First-principles data

| crystal | system | functional | remark | result |
|---|---|---|---|---|
| wurtzite Al<sub>0.67</sub>Sc<sub>0.33</sub>N(0001) capacitor with short-circuited Al(111) electrodes | 12 cation planes thick, ordered alloy with zigzag chains of the rarer cation, fcc Al strained to fit the film, abrupt single-domain model, at the interface that the polarization points toward | r2SCAN+rVV10 | not checked against measurements; an electrode reconstructed | areal density of contacts from the film's Al to the electrode's Al 3.6 per nm²; shortest length of contacts from the film's Al to the electrode's Al 2.73 Å; mean length of contacts from the film's Al to the electrode's Al 2.73 Å; areal density of contacts from the film's Sc to the electrode's Al 10.9 per nm²; shortest length of contacts from the film's Sc to the electrode's Al 3.06 Å; mean length of contacts from the film's Sc to the electrode's Al 3.13 Å |
| short-circuited NiAl(001)/AlN(0001)/NiAl(001) capacitor with a wurtzite film and Al-terminated electrodes | 8 cation planes thick, CsCl-type NiAl strained to fit the film, abrupt single-domain model, at the interface that the polarization points toward | r2SCAN+rVV10 | not checked against measurements; the electrode is strained by up to 6.0% | areal density of contacts from the film's Al to the electrode's Al 12.0 per nm²; shortest length of contacts from the film's Al to the electrode's Al 2.68 Å; mean length of contacts from the film's Al to the electrode's Al 2.76 Å |